Computed values

When ZrCl4 adsorbed on a full inhibitor layer of butanethiol (bound by BuSH + OH* → C4H9S* + H2O; 3.3 per nm²), less one molecule per cell, on amorphous HfO2 with 6.7 OH per 100 Å² of surface (lateral cell area: 1.19 nm²) is calculated with rev-vdW-DF2//r²SCAN+rVV10 (remark: not checked against measurements; one patch of a glass that a learned potential made), the non-dissociative adsorption energy (negative if bound) is -1.50 eV.
We ran transition-state theory on rev-vdW-DF2//r²SCAN+rVV10 on MoCl5 adsorbed on a full inhibitor layer of diethyl disulfide (bound by Et2S2 → 2 C2H5S*; 2.8 per nm²) on clean (100) surface of TiN (lateral cell area: 1.78 nm²) (remark: not checked against measurements; its electronic state is in doubt; the adsorbed precursor is ionized, so this holds only at about one per cell; with estimated vibrations) and found that its activation energy for molecular desorption from the Arrhenius equation at 400 °C is 1.02 eV, its log10(k_des/s⁻¹) for molecular desorption at 250 °C is 7.0, its log10(k_des/s⁻¹) for molecular desorption at 400 °C is 9.2 and its log10(k_des/s⁻¹) for molecular desorption at 550 °C is 10.6.
When the reaction C2H3O2* + N2H4 → AcOH + NHNH2* at a full inhibitor layer of acetic acid (bound by AcOH + OH* → C2H3O2* + H2O; 0.7 per nm²) on methylated amorphous SiO2 (a model of SiOCH), with 2.8 Si-CH3 and 1.4 OH per nm² (1.45 nm² cell) is calculated with r²SCAN+rVV10 (remark: this method missed its lab check on layers' densities and losses; a higher saddle may lie on the way; one patch of a glass that a learned potential made; the slab may have a lower form), the transition-state energy relative to the adsorbed state is 0.80 eV and the energy of the transition state with respect to the separated reactants is 0.23 eV.